Simulation summary

[PBEsol] hexagonal Co3Ti2Ge (P6_3/mmc): lowest optical phonon frequency at Γ (imaginary shown as negative) = 57.35 cm^-1
[PBEsol] tetragonal ZrAu3NaTe4 (P-42m): lowest optical phonon frequency at Γ (imaginary shown as negative) = 19.68 cm^-1
[PET-OMat-S (machine-learned potential)] rhombohedral Ta5Nb2 (R-3m): lowest optical phonon frequency at Γ (imaginary shown as negative) = 78.19 cm^-1
[SevenNet-0 (machine-learned potential)] rhombohedral SnPbLa2O6 (R3): lowest optical phonon frequency at Γ (imaginary shown as negative) = 68.89 cm^-1